single N-for-O substitution in amorphous-phase InGaZnO4, O site with Ga–O = 1.82 Å and In–O = 2.10, 2.11 Å before defect formation by HSE06 hybrid DFT (remark: a learned potential made the glass; not checked against measurements, and a related check on crystals missed; one site in one model) => transition level above valence band (+1/-1) 1.60 eV
BN (space group F-43m), interstitial Co by G₀W₀@r2SCAN + r2SCAN relaxation energies (remark: a lower state may be missing; less sure for a partly filled d or f shell; an unsure finite-size correction; the host's gap may be too narrow; not converged with the cell's size; not checked against measurements) => transition level above valence band (+3/+2) 0.55 eV
diamond cubic Si (space group Fd-3m), Se on Si's site by DD-RSH-CAM => transition level above valence band (+2/+1) 0.44 eV, transition level below conduction band (+2/+1) 0.65 eV, transition level above valence band (+1/0) 0.79 eV, transition level below conduction band (+1/0) 0.30 eV; vs experimental value: Si (Fd-3m): defect level below the conduction band = 306.7 meV (for Se, double donor, 0/+, isolated, ground state 1s(A1)), defect level below the conduction band = 0.5932 eV (for Se, double donor, ++/+, substitutional, 1s(A1)), defect level below the conduction band = 300 meV (for Se, donor, thermal ionisation energy), defect level below the conduction band = 306.63 meV (for Se, neutral substitutional donor, ground state 1s(A1), photothermal ionisation spectroscopy)
2H-MoS2 (space group P63/mmc), Al on Mo's site by DD-RSH-CAM (remark: a lower state may be missing; this method missed its lab check) => transition level above valence band (-1/-2) 0.89 eV, transition level below conduction band (-1/-2) 0.57 eV